Within r2SCAN+rVV10, Ba3SnO(100) deposited on CaO(100) (remark: this method failed a lab check: work of separation) is found to have a work of separation of 0.483 J/m². CaF2(110) deposited on Ga2AsP(100) [zincblende (110)] was studied in r2SCAN+rVV10, where its work of separation equals 0.872 J/m², its shortest distance across equals 2.03 Å and its interface dipole equals -2.10 eV. InSb(100) deposited on OsSi(100), lattice match 2 was studied in r2SCAN+rVV10, where its work of separation equals 2.33 J/m², its shortest distance across equals 2.65 Å and its interface dipole equals -1.05 eV. FeCo(110) deposited on LaGaO3(100) was studied in r2SCAN+rVV10 (remark: this method failed a lab check: work of separation), where its work of separation equals 1.85 J/m². MgCl2(0001) deposited on LaSeF(0001) was studied in r2SCAN+rVV10, where its work of separation equals 0.134 J/m², its shortest distance across equals 2.79 Å and its interface dipole equals -0.0406 eV. RbErO2(10-14) deposited on PbTi3O7(001) was studied in r2SCAN+rVV10, where its work of separation equals 1.58 J/m², its shortest distance across equals 1.90 Å and its interface dipole equals -3.55 eV. Within r2SCAN+rVV10, Cmcm NbB(010) on P63mc AlN(10-10) (remark: this method failed a lab check: work of separation) is found to have a work of separation of 2.85 J/m². HfC(100) deposited on cubic ZnS(110), lattice match 2 was studied in r2SCAN+rVV10 (remark: this method failed a lab check: work of separation), where its work of separation equals 0.843 J/m². Within r2SCAN+rVV10, hexagonal Co(0001) deposited on YSi(010) is found to have a work of separation of 2.41 J/m², a shortest distance across of 2.63 Å and a contact potential of 2.50 eV. KCl(100) deposited on SiC(100) (F-43m) was studied in r2SCAN+rVV10, where its work of separation equals 0.271 J/m², its shortest distance across equals 2.34 Å and its interface dipole equals -3.54 eV. Within r2SCAN+rVV10, TbPO4(100) deposited on GaS(0001) is found to have a work of separation of 0.363 J/m², a shortest distance across of 2.96 Å and an interface dipole of 0.189 eV. Within r2SCAN+rVV10, HfS2(0001) deposited on SbI3(0001) is found to have a work of separation of 0.209 J/m², a shortest distance across of 3.64 Å and an interface dipole of 0.0238 eV. TiN(100) deposited on 1T'-MoTe2(001) was studied in r2SCAN+rVV10, where its work of separation equals 0.893 J/m², its shortest distance across equals 2.82 Å and its contact potential equals -1.91 eV. Within r2SCAN+rVV10, Li2Te(110) deposited on YPtSb(100), lattice match 3 is found to have a work of separation of 0.684 J/m², a shortest distance across of 2.58 Å and an interface dipole of -0.541 eV. AlP(110) deposited on SrCu2O2(101), lattice match 2 was studied in r2SCAN+rVV10, where its work of separation equals 1.11 J/m², its shortest distance across equals 1.60 Å and its interface dipole equals 1.94 eV. Within r2SCAN+rVV10, P63/mmc Hf(10-11) on P63/mmc PtSb(10-11), fit 3 is found to have a work of separation of 3.92 J/m², a shortest distance across of 2.61 Å and a contact potential of -1.00 eV. Within r2SCAN+rVV10, CaO2H2(0001) deposited on MgO2H2(0001) is found to have a work of separation of 0.366 J/m², a shortest distance across of 1.75 Å and an interface dipole of 0.219 eV. Within r2SCAN+rVV10, Nb3Te(110) deposited on rhombohedral Ga2O3(01-12) (remark: this method failed a lab check: work of separation) is found to have a work of separation of 3.33 J/m². Within r2SCAN+rVV10, monoclinic BiVO4(010) deposited on Bi4Si3O12(100) is found to have a work of separation of 0.698 J/m², a shortest distance across of 1.87 Å and an interface dipole of 0.741 eV. Within r2SCAN+rVV10, CaS(100) deposited on InGaP2(001) [zincblende (100)] is found to have a work of separation of 0.805 J/m², a shortest distance across of 2.50 Å and an interface dipole of -1.35 eV. RuO2(110) deposited on CuSe2(101) was studied in r2SCAN+rVV10, where its work of separation equals 0.962 J/m², its shortest distance across equals 1.80 Å and its contact potential equals 0.276 eV. Within r2SCAN+rVV10, BAs(110) deposited on ScTaO4(010) is found to have a work of separation of 0.446 J/m², a shortest distance across of 1.46 Å and an interface dipole of 1.81 eV. PbI2(0001) [4H polytype] deposited on WSe2(0001) was studied in r2SCAN+rVV10, where its work of separation equals 0.231 J/m², its shortest distance across equals 3.75 Å and its interface dipole equals -0.0266 eV. hexagonal MoS2(0001) deposited on AlN(11-20), lattice match 3 was studied in r2SCAN+rVV10, where its work of separation equals 0.392 J/m², its shortest distance across equals 2.82 Å and its interface dipole equals -0.234 eV. TiN(100) deposited on HfN(100), lattice match 2 was studied in r2SCAN+rVV10, where its work of separation equals 1.36 J/m², its shortest distance across equals 2.38 Å and its contact potential equals 0.668 eV. Within r2SCAN+rVV10, hexagonal Co(0001) deposited on CdF2(111) (remark: this method failed a lab check: work of separation) is found to have a work of separation of 0.926 J/m². TiSe2(0001) deposited on Pm(0001), lattice match 2 was studied in r2SCAN+rVV10, where its work of separation equals 2.83 J/m², its shortest distance across equals 2.99 Å and its contact potential equals 2.27 eV. Li2S(111) deposited on SnSe(100) (Pnma) was studied in r2SCAN+rVV10, where its work of separation equals 0.333 J/m², its shortest distance across equals 2.87 Å and its interface dipole equals -0.481 eV. Rh(001) on LiTaO3(10−10) (lithium niobate structure) was studied in r2SCAN+rVV10 (remark: this method failed a lab check: a work of adhesion's change between two substrates), where its work of separation equals 1.47 J/m², its work of adhesion (at most twice the metal's surface energy) equals 1.47 J/m² and its contact angle equals 121 degrees. Within r2SCAN+rVV10, CoAl(110) deposited on GaF3(10-14) (remark: this method failed a lab check: work of separation) is found to have a work of separation of 1.59 J/m². F-43m CdTe(111)B on P63/m LaBr3(10-10) was studied in r2SCAN+rVV10, where its work of separation equals 0.311 J/m², its shortest distance across equals 2.97 Å and its interface dipole equals -0.0294 eV. Within r2SCAN+rVV10, CuInSe2(110) deposited on AlInAs2(112) [zincblende (110)], lattice match 2 is found to have a work of separation of 1.33 J/m², a shortest distance across of 2.35 Å and an interface dipole of 0.109 eV.